[hybrid DFT (HSE06)] monoclinic HfO2, Nb_Hf-Sc_Hf complex, charge -1, spin 1/2, about C1 symmetry, nucleus: Hf with 7 O at 2.05 to 2.25 Å, 3.4 Å from the atom with the most spin (remark: hardly checked against measurements for such a metal; the isotropic part lacks core polarization): isotropic ¹⁷⁷Hf hyperfine coupling a = 5.65 MHz, axial ¹⁷⁷Hf hyperfine coupling b (A∥ = a + 2b) = 0.52 MHz